Computed values

La,F-codoped polar orthorhombic HfO2 (Pca2₁) with La on 6.25% of cation sites and F on 3.12% of anion sites, zero pressure, one Hf30La2O62F2 SQS by r2SCAN+rVV10 -> ECN(La) 6.9, mean La bond length 2.366 Å, ECN(Hf) 6.7, mean Hf bond length 2.133 Å, ECN(O) 3.4, mean O bond length 2.138 Å
the reaction CH2CH* → CH2C* + H* on Al/Ir-terminated IrAl(110) by RPBE//rev-vdW-DF2 (remark: not checked against measurements) -> ΔEr (each adsorbed species calculated separately) 0.02 eV